Computed values

## AgGeSbO₅ (C2/c), hole transport
r²SCAN+SOC results
remark: The undoped crystal's own electrons and holes change the coefficient by 10 μV/K or more up to 10¹⁸ per cm³ at 600 K and up to 10²⁰ at 900 K, and the second set's often at heavier doping and lower temperature too. Those values, of which some even have their sign reversed, hang on the gap, and on giving electrons and holes the same relaxation time. r2SCAN usually makes a gap too narrow. HSE06 gives these bands a gap of 2.05 eV; The holes are so heavy that they may hop rather than move in bands, which the calculation assumes
Seebeck coefficient S at T = 600 K and doping concentration 1e+18 cm⁻³: 694 uV/K
Seebeck coefficient S at T = 600 K and doping concentration 1e+19 cm⁻³: 639 uV/K
Seebeck coefficient S at T = 600 K and doping concentration 1e+20 cm⁻³: 442 uV/K
Seebeck coefficient S at T = 600 K and doping concentration 1e+21 cm⁻³: 247 uV/K

## La₃NS₃ (Pnma), hole transport
r²SCAN+SOC results
Seebeck coefficient S at T = 600 K and doping concentration 1e+18 cm⁻³: 722 uV/K
Seebeck coefficient S at T = 600 K and doping concentration 1e+19 cm⁻³: 524 uV/K
Seebeck coefficient S at T = 600 K and doping concentration 1e+20 cm⁻³: 327 uV/K
Seebeck coefficient S at T = 600 K and doping concentration 1e+21 cm⁻³: 145 uV/K